First-principles data

RPBE on r2SCAN geometries predicts that the antiphase boundary on (110) in RhAl in Pm-3m (with a shift of 1/2[1-11], after sliding sideways from the ideal structure, under 2% compressive biaxial strain in the plane) (remark: the same calculation in r2SCAN missed its lab check) has a fault energy per unit area of 552 mJ/m². r²SCAN gives the intrinsic stacking fault on the (111) plane of an fcc Ag0.917In0.083 random solid solution (no solute redistribution) (remark: this method missed its lab check) a stacking fault energy of 5.7 mJ/m². r²SCAN gives the IDB*-type inversion domain boundary on the (11-20) plane of hexagonal zinc(II) oxide (ZnO) in P6_3mc (remark: not checked against measurements) a fault energy per unit area of 193 mJ/m². RPBE on r2SCAN geometries predicts that the extrinsic stacking fault on (111) in Ir in Fm-3m (remark: not checked against measurements) has a fault energy per unit area of 336 mJ/m². r²SCAN gives the I1 stacking fault on (0001) in AlN in P63mc (with 10×10²⁰ free holes per cm³) (remark: not checked against measurements) a fault energy per unit area of 107 mJ/m². r²SCAN gives the APB on (110) in cubic gallium(III) phosphide (GaP) in F-43m (with in-plane displacement from the ideal configuration, p-type, carrier density 2×10²⁰ cm⁻³) (remark: not checked against measurements) a fault energy per unit area of 546 mJ/m². HSE06 on r2SCAN geometries predicts that the (111) intrinsic stacking fault in cubic boron nitride (BN) in F-43m (2% biaxial tensile strain in the plane) (remark: not checked against measurements) has a fault energy per unit area of 260 mJ/m². PBEsol on r2SCAN geometries predicts that the I2 stacking fault on (0001) in Re in P63/mmc (under 2% compressive biaxial strain in the plane) (remark: not checked against measurements) has a fault energy per unit area of 226 mJ/m². r²SCAN predicts that the coherent twin boundary with (111) as the twin plane in cubic indium(III) antimonide (InSb) in F-43m (twin of rotation type, equibiaxial in-plane tensile strain of 2%) (remark: not checked against measurements) has a fault energy per unit area of 20.7 mJ/m². LDA on r2SCAN geometries gives the APB on (110) in cubic gallium antimonide (GaSb) in F-43m (normal strain of +3% across the plane (positive = tensile), σ⊥ held at the resulting value and its work included) (remark: not checked against measurements) a fault energy per unit area of 172 mJ/m². r²SCAN predicts that the intrinsic stacking fault on (111) in AlSb in F-43m (with 2×10²⁰ free holes per cm³) (remark: not checked against measurements) has a fault energy per unit area of 28.1 mJ/m². LDA on r2SCAN geometries predicts that the two-layer Shockley-type stacking fault with the Zhdanov sequence (6,2) on (0001) in hexagonal silicon carbide (SiC) in P6_3mc (polytype 4H, Zhdanov numbers along the outward normal of the Si face, biaxially stretched by 2% in-plane) (remark: not checked against measurements) has a fault energy per unit area of -2.9 mJ/m². RPBE on r2SCAN geometries predicts that the extrinsic stacking fault (ESF) on (0001) in hexagonal zirconium (Zr) in P6_3/mmc (remark: not checked against measurements) has a fault energy per unit area of 296 mJ/m². HSE06 on r2SCAN geometries gives the four-layer ABAB-stacked (hexagonal) inclusion on (111) in cubic beryllium telluride (BeTe) in F-43m (upper and lower faces combined) (remark: not checked against measurements) a fault energy per unit area of 58.4 mJ/m². PBEsol on r2SCAN geometries predicts that the I2 stacking fault on (0001) in a random wurtzite Ga0.75Sc0.25N alloy (no solute redistribution) (remark: the same calculation in r2SCAN missed its lab check) has a stacking fault energy of 180 mJ/m². PBEsol on r2SCAN geometries gives the APB on (111) in cubic Ni3Ga in Pm-3m (1/2[1-10] translation, with the structure then moved off ideal parallel to the fault plane) (remark: the same calculation in r2SCAN missed its lab check) a fault energy per unit area of 81.4 mJ/m². PBEsol on r2SCAN geometries predicts that the IDB*-type inversion domain boundary on the (11-20) plane of hexagonal zinc sulphide (ZnS) in P6_3mc (with an in-plane translation away from the ideal structure) (remark: not checked against measurements) has a fault energy per unit area of 184 mJ/m². r²SCAN gives the coherent twin boundary with (111) as the twin plane in cubic zinc(II) selenide (ZnSe) in F-43m (rotational twin, free-hole concentration 10×10²⁰ cm⁻³) (remark: not checked against measurements) a fault energy per unit area of 10.0 mJ/m². PBEsol on r2SCAN geometries predicts that the (111) intrinsic stacking fault in cubic indium(III) arsenide (InAs) in F-43m (normal strain of −3% across the plane (negative = compressive), σ⊥ held at the resulting value and its work included) (remark: not checked against measurements) has a fault energy per unit area of 39.8 mJ/m². r²SCAN predicts that the coherent twin boundary on (111) in GaN in F-43m (a rotation twin) (remark: not checked against measurements) has a fault energy per unit area of -27.3 mJ/m² and an unrelaxed fault energy of -27.1 mJ/m². PBEsol on r2SCAN geometries gives the (110) APB with an in-plane rigid-body translation in cubic cadmium telluride (CdTe) in F-43m (with an in-plane translation away from the ideal structure) (remark: not checked against measurements) a fault energy per unit area of 268 mJ/m². HSE06 on r2SCAN geometries gives the I2 stacking fault on (0001) in a random wurtzite Ga0.917In0.083N alloy (without segregation) (remark: the same calculation in r2SCAN missed its lab check) a stacking fault energy of 70.1 mJ/m². RPBE on r2SCAN geometries gives the intrinsic stacking fault on the (111) plane of an fcc Al0.833Zn0.167 random solid solution (no solute redistribution) (remark: the same calculation in r2SCAN missed its lab check) a stacking fault energy of 136 mJ/m². PBEsol on r2SCAN geometries gives the coherent (111) twin boundary with cations at the boundary plane in cubic zirconium mononitride (ZrN) in Fm-3m (remark: not checked against measurements) a fault energy per unit area of 119 mJ/m². r²SCAN predicts that the I1 stacking fault on (0001) in Os in P63/mmc (under 2% compressive biaxial strain in the plane) (remark: not checked against measurements) has a fault energy per unit area of 382 mJ/m². HSE06 on r2SCAN geometries predicts that the intrinsic stacking fault on (111) in a random diamond-cubic Si0.333Ge0.667 alloy (no solute redistribution) (remark: the same calculation in r2SCAN missed its lab check) has a stacking fault energy of 59.4 mJ/m². HSE06 on r2SCAN geometries gives the coherent twin boundary with (111) as the twin plane in cubic silicon (Si) in Fd-3m (hole concentration 2×10²⁰ cm⁻³) (remark: not checked against measurements; the cell has little or no gap) a fault energy per unit area of 17.9 mJ/m². PBEsol on r2SCAN geometries gives the IDB*-type inversion domain boundary on the (10-10) plane of hexagonal cadmium sulphide (CdS) in P6_3mc (normal strain of +3% across the plane (positive = tensile), σ⊥ held at the resulting value and its work included) (remark: not checked against measurements) a fault energy per unit area of 79.1 mJ/m². r²SCAN predicts that the twin lamella three spacings thick on (111) in GaAs in F-43m (both faces together) (remark: not checked against measurements) has a fault energy per unit area of 50.4 mJ/m² and an unrelaxed fault energy of 52.2 mJ/m². LDA on r2SCAN geometries predicts that the coherent twin boundary with (111) as the twin plane in cubic ruthenium metal (Ru) in Fm-3m (normal strain of −3% across the plane (negative = compressive), σ⊥ held at the resulting value and its work included) (remark: not checked against measurements) has a fault energy per unit area of -345 mJ/m². PBEsol on r2SCAN geometries gives the (110) APB with an in-plane rigid-body translation in cubic beryllium selenide (BeSe) in F-43m (with an in-plane translation away from the ideal structure) (remark: not checked against measurements) a fault energy per unit area of 650 mJ/m². PBEsol on r2SCAN geometries gives the intrinsic stacking fault on the (111) plane of an fcc Au0.917Pt0.083 random solid solution (no solute redistribution) (remark: the same calculation in r2SCAN missed its lab check) a stacking fault energy of 52.2 mJ/m².